First-principles data

* amorphous Hf63Al37 oxide: r2SCAN+rVV10 (remark: a learned potential made the glass) Cahill-Pohl minimum thermal conductivity at 300 K 1.0 W/(m K), Cahill-Pohl minimum thermal conductivity at high temperature 1.2 W/(m K), longitudinal speed of sound 5.25 km/s, transverse speed of sound 2.78 km/s
* melt-quenched amorphous Ge₅Se₅₀Te₄₅: r2SCAN+rVV10 (remark: a learned potential made the glass) harmonic heat capacity (100 K) 0.195 J/(g K), harmonic heat capacity (150 K) 0.219 J/(g K), harmonic heat capacity (200 K) 0.231 J/(g K), harmonic heat capacity (250 K) 0.236 J/(g K), harmonic heat capacity (300 K) 0.240 J/(g K), harmonic heat capacity (400 K) 0.243 J/(g K)